According to HSE06, defect complex of an oxygen vacancy and an added hydrogen atom near the a-Al$_2$O$_3$/a-InGaZn$_4$O$_7$ heterointerface (within non-crystalline Al$_2$O$_3$, 0.7 Å from interface no. 1) (remark: one site in one model; shallow levels aren't counted; the passivant doesn't stay bonded at the defect; includes a wider rearrangement of the stack; its depth differs with its charge) has a thermodynamically stable charge state for all Fermi levels in the gap of amorphous InGaZn$_4$O$_7$ of 3 e.

At the r2SCAN level, missing O atom near the interface of amorphous HfO$_2$ with amorphous InGaZn$_4$O$_7$ (within non-crystalline InGaZn$_4$O$_7$, 0.1 Å from interface no. 2) (remark: one site in one model; shallow levels aren't counted; a lower structure may be missing) shows a thermodynamically stable charge state for all Fermi levels in the gap of amorphous InGaZn$_4$O$_7$ of 2 e.